Simulation summary

| formula | space group | system | method | remark | result |
|---|---|---|---|---|---|
| zirconium tungsten silicide (Zr2W3Si4) | Pnma, orthorhombic | - | r2SCAN | - | volume per atom 16 Å^3/atom |
| nickel zinc silicide (Ni8ZnSi2) | C2/m, monoclinic | (20-1) face, non-spin-polarized | r2SCAN | - | surface energy σ 2.0 J/m² |
| CuGaSTe | Cc, monoclinic | - | HSE06 with spin-orbit coupling where it matters, averaged at 300 K, over all directions | - | HSE06 mean hole effective mass mh* 0.57 mₑ |
| Be35CoSe36 | P1 | - | r2SCAN | - | maximum on-site magnetic moment 2.28 μ_B; magnetization 0.00 T; energy gain of the FM state over the most stable alternative spin configuration -4 meV per magnetic atom |
| InGaTeSe | P-6m2 | - | DD-RSH-CAM with spin-orbit coupling | - | calculated DD-RSH-CAM direct–fundamental gap difference Eg,dir − Eg 0.00 eV |
| intermetallic MnRh16Pt7 | Cm, monoclinic | (20-1) face | r2SCAN | - | surface energy σ 2.4 J/m² |
| O64Si31V | C2, monoclinic | - | r2SCAN | the magnetic order is undecided | maximum on-site magnetic moment 0.74 μ_B; magnetization 0.01 T |
| lead hafnium oxide (PbHfO4) | I41/a, tetragonal | - | HSE06 | - | calculated energy band gap 2.9 eV |
| tetragonal YOF | P4/nmm | C on O's site | the study of a defect (r2SCAN, along one configuration coordinate) | - | full width at half-maximum (FWHM) of the defect-related PL band at 300 K 0.78 eV; total Huang-Rhys (HR) factor of the defect centre 18.5 |
| Sr2MgTi3O9 | P4/mmm | - | r2SCAN+rVV10 | - | density 4.67 g/cm³; ΔE vs. competing phases 167 meV per atom; cohesive energy Ec 6.34 eV atom⁻¹ |
| indium ruthenium oxide (InRuO4) | P21/c, monoclinic | - | r2SCAN | - | energy gain of the FM state over the most stable alternative spin configuration -129.5 meV per magnetic atom |
| silver mercury aluminum sulfide (AgHg2AlS4) | I-42m, tetragonal | - | r2SCAN+rVV10 | no self-trapped carrier was found | self-trapping energy EST of a hole 0.00 eV |